DFT results

[r2SCAN] Al2PAs (P21/m, No. 11) (remark: without LO-TO splitting): ω_max(Γ) = 429 cm⁻¹
[r²SCAN+rVV10] α-stannous selenide, +4.5% shear strain between [010] and [100]: mean nearest-neighbour distance = 2.751 angstrom, minimum first-shell coordination distance d_min of Se = 2.751 angstrom, first-shell Se bond distance (max.) = 2.774 angstrom
[PET-OMAD-S (machine-learned potential)] Co3AlGa2 (P-3m1): volume = 11.4 Å^3/atom
[PET-OMAD-S (machine-learned potential)] Sn2Si3Ge5 (R3m, No. 160): G_H = 30.45 GPa, Hill-averaged Young's modulus = 78.45 GPa, elastic modulus C11 = 106.8 GPa, elastic modulus C12 = 40.80 GPa, elastic modulus C13 = 35.36 GPa, elastic modulus C33 = 119.2 GPa